Simulation summary

| formula | case | method | remark | E_TS − E(DB⁰) − E(H2S, gas) [eV] |
|---|---|---|---|---|
| SiO2/Si(110) | Si dangling bond (backed by three Si, a centre of the Pb family) near the interface, 0.9 Å into the Si from interface 1, total charge 0, reaction: Si• + H2S → Si-SH + H | r²SCAN+rVV10 | one path at one site in one model; the bonds that change differ from those named; the released atom ends up bonded, not free; not checked against measurements | 0.61 |